When neutral interstitial vanadium in ordered HfVGe$_{0.5}$Si$_{0.5}$ [P4mm, #99] (24-atom cell, from the pure elements) is calculated with revPBE (remark: doubtful: it includes the strain energy of another functional's geometry), the formation energy E$_{f}$ is 5.30 eV. We ran vdW-DF-cx on the neutral Li vacancy (V$_\text{Li}$) in LiAuO [Cmme, #67] (24-atom cell, from the pure elements) (remark: doubtful: it includes the strain energy of another functional's geometry) and found that its formation energy E$_{f}$ is 3.41 eV. We ran DFT-r2SCAN on the neutral Al vacancy (V$_\text{Al}$) in ZnAlInSe$_{4}$ [I-4, #82] (35-atom cell, from the pure elements) and found that its formation energy E$_{f}$ is 5.48 eV. When a neutral In vacancy (site 1 of 3) in In3GaAl2P6 [P3m1] (36-atom cell, from the pure elements) is calculated with DFT-r2SCAN (remark: doubtful: it includes the strain energy of another functional's geometry), the formation energy E$_{f}$ is 4.38 eV. When the neutral Al vacancy (V$_\text{Al}$) (site 1 of 3) in ordered In$_{0.25}$Al$_{0.75}$N [P3m1, #156] (32-atom cell, from the pure elements) is calculated with DFT-PBEsol, the formation energy E$_{f}$ is 8.58 eV. We ran DFT-PBE on a neutral Pb-on-Ba antisite (Pb$_\text{Ba}$) in Ba$_{2}$ZrPbO$_{6}$ [Fm-3m, #225] (40-atom cell, from the pure elements) (remark: doubtful: it includes the strain energy of another functional's geometry) and found that its formation energy E$_{f}$ is 4.21 eV. When a neutral Ge vacancy in GeSi5 [Imm2] (30-atom cell, Ge-rich) is calculated with PET-OMat-S (machine-learned potential), the formation energy E$_{f}$ is 3.54 eV. We ran BLYP+D3(BJ) on a neutral Zn-on-Be antisite (site 2 of 2) in Be3ZnO4 [I-42m] (under +0.5% of biaxial strain in the (001) plane, 32-atom cell, from the pure elements) (remark: doubtful: the cell isn't fully relaxed) and found that its formation energy E$_{f}$ is 2.73 eV. When the neutral Ba vacancy (V$_\text{Ba}$) in Ba$_{2}$TiPbO$_{6}$ [P4mm, #99] (30-atom cell, from the pure elements) is calculated with r²SCAN+rVV10 (remark: doubtful: it includes the strain energy of another functional's geometry), the formation energy E$_{f}$ is 10.19 eV. We ran vdW-DF-C09 on a neutral As-on-P antisite (As$_\text{P}$) in ordered AlSb$_{0.25}$P$_{0.25}$As$_{0.5}$ [Pm, #6] (32-atom cell, from the pure elements) (remark: doubtful: it includes the strain energy of another functional's geometry) and found that its formation energy E$_{f}$ is 0.15 eV. When the neutral Sb vacancy (V$_\text{Sb}$) in CoSbS [P2$_{1}$3, #198] (24-atom cell, from the pure elements) is calculated with DFT-r2SCAN (remark: doubtful), the formation energy E$_{f}$ is 2.60 eV. We ran DFT (LDA) on a neutral V vacancy in MoVS4 [P-6m2] (24-atom cell, from the pure elements) (remark: doubtful: it includes the strain energy of another functional's geometry) and found that its formation energy E$_{f}$ is 5.38 eV.